Computed values

BiSbOS2 [Ima2] was studied in HSE, where its calculated E$_{g}$^dir equals 1.941 eV and its m$_{h}$* (harmonic average over directions) equals 0.439 mₑ. Within GGA-PBEsol, SrLa2AlN [P4/mmm] is found to have a ΔE$_{f}$ of -0.66 eV/atom.